First-principles data

Crystal  Space group  Theory  Result
AgTlSbTe₃  #11  r2SCAN+rVV10  shortest Ag–Ag bond length 2.80 Å; shortest Ag–Te bond length 2.83 Å; shortest Sb–Te bond length 2.96 Å; shortest Tl–Te bond length 3.42 Å
BeCu₂GeS₄  #121  r²SCAN  theoretical smallest direct band-gap energy Eg,dir 0.77 eV
Sc2BiAs  P63/mmc  r²SCAN  mean ε2 over 800–2500 nm (interband only, no Drude term) 13
SrCa3Rh  Pm-3m  r²SCAN  plasma frequency 3.21 eV; root-mean-square Fermi velocity 4.15 ×10⁵ m/s; product of resistivity and mean free path 22.8 ×10⁻¹⁶ Ω m²; spin polarisation of the current -38 %
Zn3Cr4(PO4)6  P-1  r2SCAN+U  2p-projected electron count per O site in the occupied bands 5.1; barycentre of the filled part of the O 2p band referenced to the valence band edge Ev -3.84 eV
Sn₂Pd₆Se  #189  r²SCAN  interband imaginary permittivity ε″ at 3 eV 10; interband imaginary permittivity ε″ at 5 eV 5.8
Ir₂Ru₂Ni  #15  r²SCAN  formation energy from the elements 0.02 eV/atom
Ga₃ZnAu₄Y₂  #115  r²SCAN  spectral position of the reflectivity minimum 400 nm; R_min at the reflectivity dip 40 %
IrCuCa₃O₆  #15  r²SCAN  pressure derivative of the band gap -2.0 meV/GPa; theoretical band gap volume deformation potential 0.23 eV; theoretical direct band gap deformation potential ∂Eg,dir/∂ln V 0.21 eV; fractional change in magnetic moment per fractional change in volume 0.29; bulk modulus −V(∂P/∂V) 118 GPa
K2HgNp3O12  C2/m  r²SCAN  volume per atom 17.8 Å³ per atom
Zn₃Mg₄  #148  r²SCAN  interband imaginary permittivity ε″ at 3 eV 6.3; interband imaginary permittivity ε″ at 5 eV 1.1
Ag₅Br₆  #12  r2SCAN+rVV10  mean Bader effective charge QB of Ag 0.56 e; mean Bader effective charge QB of Br -0.47 e